PBEsol run on tetragonal Co3Ga2Al [I4/mmm, tetragonal] finished: volume = 11.4 Å³ per atom
PBEsol run on monoclinic GaB4AsSb4 [Cm, monoclinic], -2.4% biaxial strain in the (001) plane finished: volume = 18.2 Å³ per atom
PBEsol run on MgIrLi2 [I4/mmm] finished: volume = 14.5 Å³ per atom
PBEsol run on monoclinic Mo4Ru5Ag [C2/m, monoclinic] finished: volume = 14.4 Å³ per atom